Simulation summary

According to r²SCAN, Al at the Σ11 (113)[1-10] symmetric tilt grain boundary in fcc Rh (substituted for Rh, areal solute concentration 8.35 atoms/nm²) has a nearest-neighbour Al–Rh spacing (minimum) of 2.48 angstrom, a minimum Al-Al distance of 2.69 angstrom, an aluminum solute charge by Bader partitioning of 2.04 e and an expansion normal to the boundary relative to the clean boundary of -0.08 angstrom.